Calculated properties

At the CCSD(T)//ωB97X-D3(BJ) level, the gas-phase reaction e + In(SiCl3)Cl2 → In(SiCl3)Cl + Cl⁺ + 2e (remark: not checked against measurements) shows a thermodynamic threshold (T = 0 K) of 16.70 eV.
According to r2SCAN-D4//ωB97X-D3(BJ), the gas-phase dissociative electron attachment e⁻ + Pd(OH)(Me-amd) → Pd(OH) + Me-amd⁻ (Me-amd: N,N'-dimethylacetamidinato) (remark: not checked against measurements) has a thermodynamic threshold (T = 0 K) of 1.39 eV.
According to ωB97M-V//ωB97X-D3(BJ), the gas-phase ion-pair formation e⁻ + Y(OH)(OiPr)2 → Y(OiPr)2⁺ + OH⁻ + e⁻ (remark: not checked against measurements) has a thermodynamic threshold (T = 0 K) of 8.90 eV.
At the CCSD(T)//ωB97X-D3(BJ) level, the gas-phase dissociative electron attachment e⁻ + TiCl4(OH2) → TiCl3(OH2) + Cl⁻ (remark: not checked against measurements; some of this molecule's thresholds have a large triples correction) shows a thermodynamic threshold (T = 0 K) of -0.19 eV.